Computed values

vdW-DF-C09 run on FeB-type manganese monoboride (001) surface, 4.1 Å thick layer (remark: doubtful) finished: work function = 4.89 eV
AM05 run on ordered Ge0.5Si0.5O2 (space group Cmmm), neutral vacancy on the O sublattice (VO) (next to 2 Ge and 1 Si), calculated in a cell of 24 atoms finished: calculated widest DOS gap near the Fermi level E_F = 2.038 eV, calculated energy of the lowest unoccupied state relative to the highest occupied state = 2.038 eV
PBE run on SnGe5 (space group P3m1), neutral Ge interstitial (Ge_{i}), calculated in a cell of 24 atoms (remark: doubtful) finished: density of states within about 0.4 eV of the Fermi energy = 0.262 states/eV per atom
PET-OMat-S (machine-learned potential) run on In4AlGaN6 (space group Cm) finished: formation enthalpy = -0.27 eV/atom
PBE run on frohbergite (iron ditelluride), (010) face, 15.4 Å thick layer (remark: doubtful: it includes the strain energy of another functional's geometry) finished: γ_surf = 0.83 J m⁻²
PBE run on Na3SbO3 (space group I-43m), neutral Sb vacancy, 28-atom cell finished: total spin moment m_s of the cell = 3 μB, largest single-site spin moment (m_max) = 0.766 μB
PBE+D3(BJ) run on α-gallium(III) oxide (0001) surface, 9.0 Å thick layer finished: CBM depth below vacuum = 4.10 eV; vs experiment: Ga2O3 (β): electron affinity = 4 eV (bulk)
PBE run on Li7Mg (space group Im-3m) finished: density of states within about 0.4 eV of the Fermi energy = 0.460 states/eV per atom, ω_max(Γ) of the simulation cell = 355.4 1/cm
PBE+D3(BJ) run on In3Ga3S2Se4 (space group Cm) finished: harmonic average of the effective mass of holes over crystal directions = 0.202 m_0
r2SCAN run on SnWO5 (space group Pmc21) finished: electron effective mass = 1.49 m_0
HSE06@PBE run on GaBP2 (space group R3m), Ga-site In (InGa), 1 out of 7 (remark: doubtful) finished: calculated widest DOS gap near the Fermi level E_F = 1.123 eV, calculated energy of the lowest unoccupied state relative to the highest occupied state = 1.123 eV
SevenNet-l3i5 (machine-learned potential) run on Si2CGe (space group R3m), P substituting for Ge, 1 in 7 (remark: doubtful: it relaxed to a cell whose proportions differ from the given one's by over 8%) finished: energy of substitution = -0.50 eV